TaNbCN in P3m1 by HSE -> density of states within about 0.4 eV of the Fermi level 0.300 states/eV per atom
wurtz-stannite Ag2CdSiS4, Se atom occupying a S lattice site (site 1 of 3), 1 of 16 replaced by PBEsol+D3(BJ) (remark: doubtful: it includes the strain energy of another functional's geometry) -> substitution energy 0.57 eV
L12 CrPt3, Sn atom occupying a Cr lattice site, 1 of 8 replaced by r²SCAN+rVV10 (remark: doubtful) -> net spin moment of the cell 21.65 μB
NbMo3Se4Te4 in P3m1, In atom occupying a Mo lattice site (next to 6 Se), 1 of 9 replaced by r²SCAN+rVV10 -> substitution energy 2.79 eV
SrZn2F6 in P-31m, neutral vacancy on the Zn sublattice, 27 atoms per supercell by r²SCAN -> net spin moment of the cell 2 μB, largest spin moment on one atom 0.195 μB
HfMn4As2 in P4_2/mnm by r²SCAN (remark: doubtful) -> net moment 0.89 μB per atom
Y3AuZn2 in P-3m1, Ni substituting for Au, 1 in 6 by PET-OMat-S (machine-learned potential) -> substitution energy 0.99 eV
BaYCo4P4 in P4/mmm, (101) surface, 14.1 Å film by HISS -> work function 4.64 eV
VW8Mo4 in R-3m by r²SCAN+SOC -> density of states within about 0.4 eV of the Fermi level 0.430 states/eV per atom
Ta4SnC2As in P-6m2, Hf substituting for Ta (site 1 of 2), 1 in 16 by HSE -> density of states within about 0.4 eV of the Fermi level 0.330 states/eV per atom
SrAu2In in P63/mmc, neutral Au vacancy, 32-atom cell by HSE -> density of states within about 0.4 eV of the Fermi level 0.407 states/eV per atom
Nb2V3Ru in Cmmm by r²SCAN -> mean distance from V to its 8 nearest neighbours 2.679 Å